Computed values

HSE predicts that ordered Cs$_{0.25}$Rb$_{0.25}$K$_{0.5}$Cl in P2/m has a bulk modulus of 15 GPa.
SevenNet-l3i5 (machine-learned potential) gives V$_{2}$CSn MAX phase a bulk modulus of 157 GPa.
SevenNet-0 (machine-learned potential) predicts that Li$_{3}$AsSe$_{4}$ in P$\bar{4}$3m has a bulk modulus of 23 GPa.
PET-OMat-S (machine-learned potential) gives Ta$_{3}$W$_{3}$N$_{4}$ in P4mm a bulk modulus of 325 GPa.
SG4 gives CaAg2Zn2 in I4/mmm a bulk modulus of 67 GPa.
PET-MAD-S 1.6+D3(BJ) (machine-learned potential) gives Ga$_{7}$As$_{6}$Sb in I$\bar{4}$m2 a bulk modulus of 63 GPa.
GGA-PBEsol predicts that CaRhAs in P-6m2 has a bulk modulus of 84 GPa.
GGA-PBEsol gives LaThN$_{2}$I in P2$_{1}$/m a bulk modulus of 50 GPa.
PET-OMAD-S (machine-learned potential) predicts that Sr2HgGe in Fm-3m has a bulk modulus of 36 GPa.
GGA-PBEsol gives Tl$_{3}$BiTe$_{4}$ in I4/mmm a bulk modulus of 40 GPa.
PET-OMat-S (machine-learned potential) gives TaIrAl in I4mm a bulk modulus of 201 GPa.
GGA-PBEsol gives Ti$_{3}$MoIr$_{2}$ in Cmmm a bulk modulus of 232 GPa.
GGA-PBEsol gives Ta$_{2}$Co$_{3}$Ni in R$\bar{3}$m a bulk modulus of 270 GPa.
r²SCAN predicts that Sc2PdAg in Fm-3m has a bulk modulus of 105 GPa.
MACE-MPA-0 (machine-learned potential) gives TaRhCoZn in I-4m2 a bulk modulus of 223 GPa.
PET-OMAD-S (machine-learned potential) predicts that CdIn$_{2}$SiO$_{6}$ in R$\bar{3}$ has a bulk modulus of 156 GPa.
HSE predicts that Pd$_{2}$Si in Fm$\bar{3}$m has a bulk modulus of 173 GPa.
GGA-PBEsol gives BaSn$_{3}$Te$_{4}$ in Cmmm a bulk modulus of 42 GPa.
GFN1-xTB (tight binding) predicts that Al$_{3}$PAs$_{2}$ in Imm2 has a bulk modulus of 68 GPa.
GGA-PBEsol predicts that Zr$_{3}$Ge$_{3}$Ta$_{2}$C$_{2}$ in Fmmm has a bulk modulus of 137 GPa.
GGA-PBEsol predicts that ordered Zn$_{0.5}$Hg$_{0.5}$S in Pmn2$_{1}$ has a bulk modulus of 54 GPa.
PET-OMat-S (machine-learned potential) gives Zr$_{2}$ZnSi$_{2}$ in C2/c a bulk modulus of 124 GPa.
HSEsol predicts that Ru$_{4}$ZrGe$_{3}$ in Im$\bar{3}$m has a bulk modulus of 258 GPa.
MACE-MPA-0 (machine-learned potential) gives Zr$_{2}$NbVN$_{4}$ in P3m1 a bulk modulus of 253 GPa.